First-principles data

compound; case; theory; remark; result
carbon interstitial (C_i) in the vicinity of the Al2O3–4H-SiC(0001) interface; 5.4 Å into the 4H-SiC from interface 2, the C face, (000-1), of 4H-SiC against Al2O3, bonded to 1 C + 2 Si at charge +2, bonded to 4 Si at charge -2, Fermi level at the VBM of 4H-SiC, against graphite; HSE06; "one site in one model; the defect moves or rebonds away from this site; its depth differs with its charge; not checked against measurements"; E^f (q = -2) 11.57 eV
near-interface Nb_Hf in an a-HfO2/a-SiO2 stack; 0.2 Å into the amorphous HfO2 from interface 2, at a site bonded to 7 O, Fermi level at the VBM of amorphous HfO2, against bcc Nb and hcp Hf; r²SCAN; "one site in one model; not checked against measurements"; "E^f (q = +1) 0.84 eV; E^f (q = 0) 3.32 eV"
HCOO adsorbed on the (0001) face of ruthenium already covered with 1.3 cyclopentadienyl ligands per square nanometer; supercell area of 1.59 nm²; optB88-vdW//rev-vdW-DF2; the same calculation in rev-vdW-DF2 missed its lab check on clean surfaces; formation energy taking H2O(g), CH4(g) and H2(g) as reference states 0.36 eV
O2 interstitial in amorphous In-Ga oxide with a cation ratio of In:Ga = 1:5; adjacent to a void, where the 0 charge state is a spin-triplet O2 molecule with one O coordinated to In at 2.55 Å and the other to no cation, EF at the conduction band edge, with respect to gaseous O2; HSE06 (relaxed in HSE06); "a learned potential made the glass; not checked against measurements, and a related check on crystals missed; without dispersion; one site in one model"; "defect formation energy E^f[X^q] for q = -1 0.29 eV; defect formation energy E^f[X^q] for q = -2 -0.50 eV"
O_i near the a-Al2O3/a-InGaZnO4 interface; interface 2, 5.0 Å into a-Al2O3, charge 0: bonded to 2 Al + 1 O, charge -2: bonded to 3 Al, EF at VBM of a-InGaZnO4, against gas-phase O2 molecules; HISS; "one site in one model; its depth differs with its charge; not checked against measurements"; E^f (q = -2) 5.99 eV
near-interface N_O in an a-HfO2/a-InGa3Zn2O8 stack; 1.5 Å into the amorphous InGa3Zn2O8 from interface 1, at a site bonded to 2 Ga + 1 Hf, Fermi level at the VBM of amorphous InGa3Zn2O8, against N2 molecules and O2 molecules; HSE06; "one site in one model; includes a wider rearrangement of the stack; not converged with the cell's size; its depth differs with its charge; not checked against measurements"; "E^f (q = +5) -8.85 eV; E^f (q = +4) -6.37 eV"
F interstitial in 2:1:3 (In:Ga:Zn) amorphous In-Ga-Zn oxide; site where it relaxes to a fluoride ion in charge state -1, F coordinated to two Zn atoms at 2.06 and 2.06 Å, EF at the CBM, relative to ½F2; DD-PBE0; "a learned potential made the glass; not checked against measurements; one site in one model; includes a lasting rearrangement of the glass"; defect formation energy E^f[X^q] for q = -1 -3.40 eV
O interstitial in 3:1:1 (In:Ga:Zn) amorphous In-Ga-Zn oxide; site hosting a peroxo group at defect charge 0, one O neighboring Zn at 1.99 Å and In at 2.18 Å, its partner three In at 2.15, 2.24 and 2.64 Å, Fermi level at the bottom of the conduction band, with respect to 1/2 O2; HISS; "a learned potential made the glass; not checked against measurements, and a related check on crystals missed; one site in one model"; defect formation energy E^f[X^q] for q = 0 0.42 eV
Co(CO)2 adsorbed on the Al(CH3)-precovered (6.6 nm⁻²), Al/Co-terminated CoAl(110) surface; supercell area of 0.91 nm²; optB88-vdW//rev-vdW-DF2; "the same calculation in rev-vdW-DF2 missed its lab check on clean surfaces; the layer rearranges into a higher form than its reference, and a lower one may exist; an adsorbed state may be short-lived"; formation energy relative to Co(s), CH4(g), H2O(g) and H2(g) 2.37 eV
cyclo[CCCHCHCH] on the Al-terminated (110) surface of D0₂₃ ZrAl3; -; r2SCAN+rVV10//rev-vdW-DF2; the same calculation in rev-vdW-DF2 missed its lab check; ΔEf [CH4(g)/H2(g) reference] 6.51 eV
AlCl2 on AlCl/Ir(111) at a precoverage of 4.8 AlCl/nm²; supercell area of 1.03 nm²; r2SCAN+rVV10//rev-vdW-DF2; the same calculation in rev-vdW-DF2 missed its lab check on clean surfaces; "formation energy relative to Al(s), HCl(g) and H2(g) -4.57 eV; adsorption energy penalty vs. the clean surface (positive = weaker binding) -0.03 eV"
atomic Ni adsorbed on Ni-terminated δ-Ni2Si(100) (axes b < a < c) precovered with 15.3 Si per nm²; supercell area of 1.05 nm²; r2SCAN+rVV10//rev-vdW-DF2; the same calculation in rev-vdW-DF2 missed its lab check on clean surfaces; "formation energy against Ni(s) -0.46 eV; adsorption energy penalty vs. the clean surface (positive = weaker binding) -0.66 eV"
cyclo[C(CH2CH2)CHCHCHCH] adsorbed on Al/Ru-terminated RuAl(110); -; rev-vdW-DF2; this method missed its lab check; ΔEf [CH4(g)/H2(g) reference] 5.60 eV
SiH3 adsorbed on Si-terminated IrSi(011) (axes b < a < c) precovered with 5.7 F per nm²; 1.57 nm² cell; rev-vdW-DF2; "this method missed its lab check on clean surfaces; the surface itself rearranges; the layer rearranges into a lower form than its reference; an adsorbed state may be short-lived"; ΔEf [SiH4(g)/H2(g) reference] -1.56 eV
an O vacancy near the interface of amorphous La2O3 on amorphous HfO2; 1.2 Å into the amorphous La2O3 from interface 1, at a site bonded to 1 Hf + 3 La, Fermi level at the VBM of amorphous La2O3, against O2 molecules; r²SCAN; "one site in one model; includes a wider rearrangement of the stack; not converged with the cell's size; a lower structure may be missing; not checked against measurements"; E^f (q = +2) 1.18 eV
interstitial K near the interface of amorphous SiO2 on amorphous InGaZnO4; 2.0 Å into the amorphous SiO2 from interface 2, bonded to 6 O at charge +1, Fermi level at the VBM of amorphous InGaZnO4, against bcc K; HISS; "one site in one model; a hybrid's energy for a metal is a doubtful reference; not checked against measurements"; E^f (q = +1) -5.55 eV
Hf(NH3)Cl adsorbate on the Hf/N-terminated HfN(100) facet; -; r2SCAN+rVV10//rev-vdW-DF2; the same calculation in rev-vdW-DF2 missed its lab check; formation energy relative to Hf(s), HCl(g), NH3(g) and H2(g) -2.33 eV
interstitial Cl in amorphous InGaZnO4 of low density (5.53 g/cm³); at a site where it rests at charge -1 as a chloride ion, with Cl bonded to Zn at 2.23 Å, Zn at 2.44 Å, Fermi level at the conduction band minimum, against ½Cl2; r²SCAN; "a learned potential made the glass; not checked against measurements; one site in one model"; defect formation energy E^f[X^q] for q = -1 -1.62 eV
CH3CH2C* on Si-terminated Mo5Si3(110); -; rev-vdW-DF2; this method missed its lab check; ΔEf [CH4(g)/H2(g) reference] 1.88 eV
HCOO adsorbed on Mo(321) precovered with 3.6 N(CH3)2 per nm²; 1.11 nm² cell; rev-vdW-DF2; this method missed its lab check on clean surfaces; "formation energy taking H2O(g), CH4(g) and H2(g) as reference states -0.12 eV; adsorption energy penalty vs. the clean surface (positive = weaker binding) 0.31 eV"
near-interface oxygen vacancy in a-ZrO2/a-SiO2; with the Fermi level at the a-ZrO2 VBM and O2 molecules as reference state, 0.6 Å into a-ZrO2 from interface 2, bonds to 1 silicon and 2 zirconium; HSE06; "one site in one model; includes a wider rearrangement of the stack; not checked against measurements"; "E^f (q = 0) 6.10 eV; E^f (q = -2) 15.80 eV"
O interstitial near the Si(001) interface with HfO2; 0.5 Å into the amorphous HfO2 from interface 1, the upper (001) face of Si against HfO2, bonded to 1 Hf + 2 Si at charge 0, bonded to 1 Hf + 1 Si at charge -2, Fermi level at the VBM of Si, against O2 molecules; HSE06; "one site in one model; its rebonding leaves an atom further out short of a bond; not converged with the cell's size; not checked against measurements"; E^f (q = -1) -0.39 eV
interstitial H near the interface of Hf0.5Zr0.5O2/SiO2 on Si(001); 0.7 Å into the amorphous SiO2 from interface 2, the first interface of SiO2 with Hf0.5Zr0.5O2, bonded to 1 O at charge +1, bonded to 1 Hf + 1 Zr at charge -1, Fermi level at the VBM of Si, against H2 molecules; r²SCAN; "one site in one model; the H stays a proton, with its electrons on the stack's own atoms; not checked against measurements"; E^f (q = 0) 1.30 eV
a Ge vacancy near the interface of SiO2 on Si0.5Ge0.5(001) strained to Si; 9.0 Å into the Si0.5Ge0.5 from interface 2, at a site bonded to 2 Ge + 2 Si, Fermi level at the VBM of Si0.5Ge0.5, against Ge; HISS; "one site in one model; a nearby site is lower; a lower state of another sort isn't counted; not checked against measurements"; E^f (q = 0) 4.04 eV